DFT results

r2SCAN+rVV10 shifted to the HSE06 gap run on K2ZnBr3Cl (P21/m) finished: onset of direct absorption at 1 per μm = 5.15 eV, theoretical onset above band gap = 0.09 eV, onset of direct absorption at 10 per μm = 5.90 eV, direct absorption at 589 nm = 0.00 per μm, efficiency of an ideal solar cell 0.5 μm thick by direct absorption = 0.0 %
r2SCAN+U shifted to the HSE06 gap run on hureaulite (Mn₅(HPO₄)₂(PO₄)₂·4H₂O) finished: onset of direct absorption at 1 per μm = 6.11 eV, theoretical onset above band gap = 1.08 eV, onset of direct absorption at 10 per μm = 7.58 eV, direct absorption at 589 nm = 0.00 per μm, efficiency of an ideal solar cell 0.5 μm thick by direct absorption = 0.0 %
r2SCAN+U shifted to the HSE06 gap run on CsMoF₄ (P2₁/c) finished: onset of direct absorption at 1 per μm = 4.79 eV, theoretical onset above band gap = 1.13 eV, onset of direct absorption at 10 per μm = 4.85 eV, direct absorption at 589 nm = 0.00 per μm, efficiency of an ideal solar cell 0.5 μm thick by direct absorption = 0.0 %
r2SCAN+rVV10 shifted to the HSE06 gap run on Rb2Ac2NpS6 (C2/m) finished: onset of direct absorption at 1 per μm = 2.91 eV, theoretical onset above band gap = 0.09 eV, onset of direct absorption at 10 per μm = 4.02 eV, direct absorption at 589 nm = 0.00 per μm, efficiency of an ideal solar cell 0.5 μm thick by direct absorption = 3.8 %
r2SCAN shifted to the HSE06 gap run on NdCrO₄Cl (C2/m) (remark: 4f levels left out) finished: onset of direct absorption at 1 per μm = 3.28 eV, theoretical onset above band gap = 0.58 eV, onset of direct absorption at 10 per μm = 3.62 eV, direct absorption at 589 nm = 0.00 per μm, efficiency of an ideal solar cell 0.5 μm thick by direct absorption = 2.4 %
r2SCAN+U+rVV10 shifted to the HSE06 gap run on CsLiFe₂Br₈ (C2/m) finished: onset of direct absorption at 1 per μm = 2.95 eV, theoretical onset above band gap = 0.09 eV, onset of direct absorption at 10 per μm = 3.20 eV, direct absorption at 589 nm = 0.00 per μm, efficiency of an ideal solar cell 0.5 μm thick by direct absorption = 5.0 %
r2SCAN shifted to the HSE06 gap run on Sr₂NpZrO₆ (C2/m) finished: onset of direct absorption at 1 per μm = 3.99 eV, theoretical onset above band gap = 0.23 eV, onset of direct absorption at 10 per μm = 4.81 eV, direct absorption at 589 nm = 0.00 per μm, efficiency of an ideal solar cell 0.5 μm thick by direct absorption = 0.1 %
r2SCAN+rVV10 shifted to the HSE06 gap run on C₁₆H₁₀AgClN₄O₆ (P1̄) finished: onset of direct absorption at 1 per μm = 3.53 eV, theoretical onset above band gap = 0.03 eV, onset of direct absorption at 10 per μm = 3.91 eV, direct absorption at 589 nm = 0.00 per μm, efficiency of an ideal solar cell 0.5 μm thick by direct absorption = 0.8 %
r2SCAN shifted to the HSE06 gap run on Li₆NBr₃ (Ibca) finished: onset of direct absorption at 1 per μm = 3.57 eV, theoretical onset above band gap = 0.09 eV, onset of direct absorption at 10 per μm = 4.24 eV, direct absorption at 589 nm = 0.00 per μm, efficiency of an ideal solar cell 0.5 μm thick by direct absorption = 1.0 %
r2SCAN shifted to the HSE06 gap + SOC run on RbLiPb₂Cl₆ (R3) finished: onset of direct absorption at 1 per μm = 3.21 eV, theoretical onset above band gap = 0.05 eV, onset of direct absorption at 10 per μm = 3.75 eV, direct absorption at 589 nm = 0.00 per μm, efficiency of an ideal solar cell 0.5 μm thick by direct absorption = 2.6 %
r2SCAN+U+rVV10 shifted to the HSE06 gap run on CsNiSbCl₆ (P312) finished: onset of direct absorption at 1 per μm = 4.53 eV, theoretical onset above band gap = 1.09 eV, onset of direct absorption at 10 per μm = 4.66 eV, direct absorption at 589 nm = 0.00 per μm, efficiency of an ideal solar cell 0.5 μm thick by direct absorption = 0.3 %
r2SCAN shifted to the HSE06 gap run on Ca₂B₈O₁₃(OH)₂ (P1̄) finished: onset of direct absorption at 1 per μm = 8.01 eV, theoretical onset above band gap = 0.58 eV, onset of direct absorption at 10 per μm = 8.94 eV, direct absorption at 589 nm = 0.00 per μm, efficiency of an ideal solar cell 0.5 μm thick by direct absorption = 0.0 %
r2SCAN shifted to the HSE06 gap run on SrSnWO₆ (P3̄1c) finished: onset of direct absorption at 1 per μm = 4.29 eV, theoretical onset above band gap = 0.20 eV, onset of direct absorption at 10 per μm = 4.85 eV, direct absorption at 589 nm = 0.00 per μm, efficiency of an ideal solar cell 0.5 μm thick by direct absorption = 0.0 %
r2SCAN+U shifted to the HSE06 gap run on Li4TaVO6 (C2) finished: onset of direct absorption at 1 per μm = 3.18 eV, theoretical onset above band gap = 0.26 eV, onset of direct absorption at 10 per μm = 4.56 eV, direct absorption at 589 nm = 0.00 per μm, efficiency of an ideal solar cell 0.5 μm thick by direct absorption = 1.1 %
r2SCAN shifted to the HSE06 gap run on Ca₂TmBiO₆ (R3) (remark: 4f levels left out) finished: onset of direct absorption at 1 per μm = 3.91 eV, theoretical onset above band gap = 0.18 eV, onset of direct absorption at 10 per μm = 4.14 eV, direct absorption at 589 nm = 0.00 per μm, efficiency of an ideal solar cell 0.5 μm thick by direct absorption = 0.1 %
r2SCAN shifted to the HSE06 gap run on PbNbVO₆ (P3) finished: onset of direct absorption at 1 per μm = 3.27 eV, theoretical onset above band gap = 0.32 eV, onset of direct absorption at 10 per μm = 3.58 eV, direct absorption at 589 nm = 0.00 per μm, efficiency of an ideal solar cell 0.5 μm thick by direct absorption = 2.1 %